First-principles data

Task: estimate the DFT (PBEsol) result for InGa₂Al₂N₅ [R3m] (remark: doubtful).
Answer: ε∞ (isotropic average) 5.934 and zero-frequency electronic refractive index (directional average) 2.436

Task: estimate the DFT (PBEsol) result for α-beryllia (under biaxial strain of +3.6% in the (0001) plane, other dimensions fixed).
Answer: ε∞ (isotropic average) 3.146
When unstrained BeO (wurtzite, P63mc) is measured, the electronic permittivity is 2.95.

Q: What does DFT (PBE) give for SnGe₃O₈ [Cmmm] (uniaxial strain ∥ [001]: -1.5%) (remark: doubtful)?
A: The ε∞ (isotropic average) is 4.619 and the zero-frequency electronic refractive index (directional average) is 2.149.

Q: What does DFT (PBEsol) give for wurtzite GaP [P63mc] (+1.5% uniaxial strain along [1-100]) (remark: doubtful)?
A: The ε∞ (isotropic average) is 10.43 and the zero-frequency electronic refractive index (directional average) is 3.229.
Experiment gives unstrained GaP (F-43m) an electronic permittivity of 9.11 (300 K) and a refractive index of 3.2 (optical region).

Task: estimate the DFT (PBE) result for Sr₂TiPbO₆ [Fm3̄m] (lattice parameters set to Ba₂TiPbO₆ values) (remark: doubtful).
Answer: ε∞ (isotropic average) 6.094

Task: estimate the DFT (PBEsol) result for AlGaAs₂ [P4̄m2] (+0.8% equibiaxial strain in (001)) (remark: doubtful).
Answer: ε∞ (isotropic average) 11.86 and zero-frequency electronic refractive index (directional average) 3.443

Task: estimate the DFT (PBE) result for Cd₃SSe₂ [P3m1] (remark: doubtful).
Answer: ε∞ (isotropic average) 8.583 and zero-frequency electronic refractive index (directional average) 2.930

Q: What does DFT (PBEsol) give for Ti₂CO₂ [I4̄m2] (remark: doubtful)?
A: The ε∞ (isotropic average) is 8.399.

Q: What does DFT (PBEsol) give for B₃NP₂ [Imm2] (+2% equibiaxial strain in (100)) (remark: doubtful)?
A: The ε∞ (isotropic average) is 8.678 and the zero-frequency electronic refractive index (directional average) is 2.946.

Task: estimate the DFT (PBEsol) result for zinc-blende cadmium(II) sulfide [F4̄3m] (uniaxial ε_[001] = +3%, ε⊥ = 0) (remark: doubtful).
Answer: ε∞ (isotropic average) 6.573 and zero-frequency electronic refractive index (directional average) 2.564
When unstrained CdS (hawleyite, F-43m) is measured, the refractive index is 2.5 (at 589 nm). When unstrained CdS (zincblende, F-43m) is measured, the electronic permittivity is 5.27.

Task: estimate the PBE+D3(BJ) result for platinum(IV) sulfide [P6₃mc] (lattice parameters set to SnS₂ values) (remark: doubtful).
Answer: ε∞ (isotropic average) 11.53

Q: What does DFT (PBEsol) give for GaY₂N₃ [P3m1] (remark: doubtful)?
A: The ε∞ (isotropic average) is 7.275 and the zero-frequency electronic refractive index (directional average) is 2.697.

Q: What does r2SCAN+D3(BJ) give for Si3N4 [Fd-3m] (on the lattice of Ge3N4)?
A: The ε∞ (isotropic average) is 5.641, the zero-frequency electronic refractive index (directional average) is 2.375 and the refractive index difference ne − no is 0.000.
In the lab, unstrained Si3N4 (amorphous) shows an electronic permittivity of 4.2. In the lab, unstrained Si3N4 (phase not stated) shows a refractive index of 2.04 (at 500 nm, 298 K).

Q: What does DFT (PBEsol) give for α-PbO2-type stannic oxide [Pbcn] (remark: doubtful)?
A: The ε∞ (isotropic average) is 4.835 and the zero-frequency electronic refractive index (directional average) is 2.199.
In experiments on SnO2 (rutile, P42/mnm), the electronic permittivity is 4 (directional average) and the refractive index is 2 (approximate).

Task: estimate the r2SCAN meta-GGA result for SrCa₂F₆ [P3̄m1] (under biaxial strain of -3.6% in the (0001) plane, other dimensions fixed).
Answer: ε∞ (isotropic average) 2.244

Q: What does DFT (PBEsol) give for Na₄HgP₂ [R3̄m] (remark: doubtful)?
A: The ε∞ (isotropic average) is 6.082 and the zero-frequency electronic refractive index (directional average) is 2.466.

Task: estimate the DFT (PBE) result for InGa₃N₄ [Pm] (uniaxial strain ∥ [010]: +1%) (remark: doubtful).
Answer: ε∞ (isotropic average) 7.731 and zero-frequency electronic refractive index (directional average) 2.780

Task: estimate the DFT (PBEsol) result for MgCd₂ZnSe₄ [Amm2] (uniaxial ε_[100] = -3.6%, ε⊥ = 0) (remark: doubtful).
Answer: ε∞ (isotropic average) 6.908 and zero-frequency electronic refractive index (directional average) 2.628

Task: estimate the DFT (PBE) result for cubic gallium(III) nitride.
Answer: ε∞ (isotropic average) 6.089
When it is measured, the electronic permittivity is 5.35 (zinc blende, single crystal, 300 K).

Task: estimate the DFT (PBEsol) result for Al₅P₄As [Imm2] (remark: doubtful).
Answer: ε∞ (isotropic average) 8.572 and zero-frequency electronic refractive index (directional average) 2.928

Q: What does PBE+D3(BJ) give for SbI₃Cl₈ [P1̄] (uniaxial strain ∥ [100]: +0.5%) (remark: doubtful)?
A: The ε∞ (isotropic average) is 4.524 and the zero-frequency electronic refractive index (directional average) is 2.127.

Q: What does PBE+D3(BJ) give for InGaS2 [P63mc] (remark: doubtful)?
A: The ε∞ (isotropic average) is 6.829.

Task: estimate the DFT (PBE) result for InHF₂ [P4/mmm].
Answer: ε∞ (isotropic average) 2.862

Q: What does DFT (PBE) give for RbCdClI₂ [P4/mmm] (under 4 GPa pressure) (remark: doubtful)?
A: The ε∞ (isotropic average) is 4.845 and the zero-frequency electronic refractive index (directional average) is 2.201.